Calculations on P4/mbm RbAlF4(100) on P-3m1 HfS2(0001) with r2SCAN+rVV10 yield an ideal work of separation (W_sep) of 0.23 J m⁻², a minimum atom–atom distance between film and substrate of 3.15 Å and an interfacial dipole energy of 0.00 eV.